{"formula": "TlCu3In6SiTe13", "sg": "R3, #146", "xc": "r2SCAN+rVV10", "shear elastic modulus [GPa]": 14, "Young's modulus [GPa]": 36}
{"formula": "HfFe6Sn6", "sg": "P6/mmm, #191", "xc": "r²SCAN", "shear elastic modulus [GPa]": 65, "Young's modulus [GPa]": 164}
{"formula": "Sc7O2N5", "sg": "Immm, #71", "xc": "r²SCAN", "shear elastic modulus [GPa]": 159, "Young's modulus [GPa]": 380}
{"formula": "Pb10Hf3Sn7O30", "sg": "R3, #146", "xc": "r2SCAN+rVV10", "shear elastic modulus [GPa]": 69, "Young's modulus [GPa]": 177}
{"formula": "ErCuO2", "sg": "P2/c", "xc": "r2SCAN+U", "shear elastic modulus [GPa]": 50, "Young's modulus [GPa]": 133}
{"formula": "ZnMnO2", "sg": "I-42d", "xc": "r2SCAN+U", "shear elastic modulus [GPa]": 32, "Young's modulus [GPa]": 89}
{"formula": "Zn13Sb8As2", "sg": "C2, #5", "xc": "r²SCAN", "shear elastic modulus [GPa]": 31, "Young's modulus [GPa]": 77}
{"formula": "Li4Cu8GeSi3", "sg": "Pm-3m, #221", "xc": "r²SCAN", "shear elastic modulus [GPa]": 59, "Young's modulus [GPa]": 150}
{"formula": "LiCu2TaTe4", "sg": "P-42m", "xc": "r2SCAN+rVV10", "shear elastic modulus [GPa]": 13, "Young's modulus [GPa]": 32}
{"formula": "KNa5(PO4)2", "sg": "P2_1, #4", "xc": "r²SCAN", "shear elastic modulus [GPa]": 19, "Young's modulus [GPa]": 50}
{"formula": "Cd2Ni2SnSbO8", "sg": "P2/m, #10", "xc": "r²SCAN", "shear elastic modulus [GPa]": 43, "Young's modulus [GPa]": 118}
{"formula": "ordered CdSb0.5As0.5", "sg": "P2_12_12_1, #19", "xc": "r2SCAN+rVV10", "shear elastic modulus [GPa]": 23, "Young's modulus [GPa]": 61}
{"formula": "AlVO4", "sg": "Cmcm, #63", "xc": "r²SCAN", "shear elastic modulus [GPa]": 76, "Young's modulus [GPa]": 188}
{"formula": "GaSe", "sg": "P-6m2, #187", "xc": "r2SCAN+rVV10", "shear elastic modulus [GPa]": 20, "Young's modulus [GPa]": 49}
{"formula": "Tb4Ga2O9", "sg": "P2_1/c, #14", "xc": "r²SCAN", "shear elastic modulus [GPa]": 64, "Young's modulus [GPa]": 165}
{"formula": "wurtzite AlP", "sg": "P63mc", "xc": "r²SCAN", "shear elastic modulus [GPa]": 50, "Young's modulus [GPa]": 127}
{"formula": "Fe3Co3Ni2", "sg": "Pmmm, #47", "xc": "r²SCAN", "shear elastic modulus [GPa]": 74, "Young's modulus [GPa]": 197}
{"formula": "ordered ZnSe0.5S0.5", "sg": "P-4m2, #115", "xc": "r²SCAN", "shear elastic modulus [GPa]": 33, "Young's modulus [GPa]": 85}
{"formula": "GaAlSi2As2", "sg": "P3m1, #156", "xc": "r2SCAN+rVV10", "shear elastic modulus [GPa]": 52, "Young's modulus [GPa]": 129}
{"formula": "Mn3FeO4", "sg": "C2/m, #12", "xc": "r2SCAN+U", "shear elastic modulus [GPa]": 67, "Young's modulus [GPa]": 177}
{"formula": "Ti3InN", "sg": "Cmcm, #63", "xc": "r²SCAN", "shear elastic modulus [GPa]": 81, "Young's modulus [GPa]": 205}
{"formula": "Li2BeSnTe4", "sg": "I-4, #82", "xc": "r2SCAN+rVV10", "shear elastic modulus [GPa]": 14, "Young's modulus [GPa]": 37}
{"formula": "BaSnO2", "sg": "Cc, #9", "xc": "r²SCAN", "shear elastic modulus [GPa]": 25, "Young's modulus [GPa]": 66}
{"formula": "ordered Hf0.75Zr0.25O2", "sg": "P1, #1", "xc": "r²SCAN", "shear elastic modulus [GPa]": 115, "Young's modulus [GPa]": 294}
{"formula": "MoO(OH)", "sg": "Pmn21", "xc": "r2SCAN+U", "shear elastic modulus [GPa]": 64, "Young's modulus [GPa]": 169}
{"formula": "Sn4Se3S", "sg": "Pm", "xc": "r2SCAN+rVV10", "shear elastic modulus [GPa]": 20, "Young's modulus [GPa]": 50}
{"formula": "CaB2C16", "sg": "Cmmm, #65", "xc": "r²SCAN", "shear elastic modulus [GPa]": 83, "Young's modulus [GPa]": 203}
{"formula": "C15 ThOs2", "xc": "r²SCAN", "shear elastic modulus [GPa]": 29, "Young's modulus [GPa]": 83}
{"formula": "alpha-VO(SO4)", "sg": "P4/n, #85", "xc": "r2SCAN+U", "shear elastic modulus [GPa]": 49, "Young's modulus [GPa]": 112}
{"formula": "Ba2Cu2O5", "sg": "Pna21", "xc": "r2SCAN+U", "shear elastic modulus [GPa]": 19, "Young's modulus [GPa]": 49}
{"formula": "V3WN4", "sg": "P-6m2, #187", "xc": "r²SCAN", "shear elastic modulus [GPa]": 274, "Young's modulus [GPa]": 657}
{"formula": "Mg3FeO4", "sg": "Pm-3m", "xc": "r2SCAN+U", "shear elastic modulus [GPa]": 84, "Young's modulus [GPa]": 217}